Computed values

RPBE//rev-vdW-DF2 run on Ni(EtCp)2 adsorbed on Ni/Si-terminated NiSi(010) (axes b < a < c) (remark: the same calculation in rev-vdW-DF2 missed its lab check; may include a sideways shift of the top layer, which this method favours) finished: adsorbate binding energy (negative = attractive) = -0.72 eV, formation energy relative to Ni(s), CH4(g) and H2(g) = 16.28 eV